B3LYP-D4/C-PCM run on transition state for acid hydrolysis of the Mo-O bond of MoO2(OH)-OMoO2OH (a MoO3 cluster model) by H3O⁺ in water, 4 further explicit waters, etchant at 1 mol/L, hydrolysis; at this point: Mo-O breaks finished: r(Mo–O_leaving) = 3.041 Å, imaginary frequency (absolute value) = 56 1/cm
B3LYP-D4/C-PCM run on second saddle point along the reaction coordinate for Mo–O cleavage by H2PO4⁻ in water (MoO3 modeled as a MoO2(OH)-OMoO2OH cluster), 3 further explicit waters, etchant at 1 mol/L, a path on which the metal first binds the new group; at this point: H transfer finished: r(Mo–O_leaving) = 2.224 Å, imaginary frequency (absolute value) = 286 1/cm
ωB97X-D3(BJ) run on product complex of the gas-phase ligand exchange MoO2(acac)2 + SiH2I2 → MoO2(acac)I + SiH2IOC(CH3)(CHC(CH3)(O)), singlet; acac: acetylacetonate finished: d(Mo–O) for the bond broken by the reaction = 4.33 Å, molybdenum-oxygen bond order from Mayer analysis for the bond that the reaction breaks = 0.00, d(Si–I) for the bond broken by the reaction = 6.58 Å, silicon-iodine bond order from Mayer analysis for the bond that the reaction breaks = 0.00, Mo-I bond distance (bond that forms during the reaction) = 2.66 Å, Mo-I Mayer bond order (bond formed by the reaction) = 1.07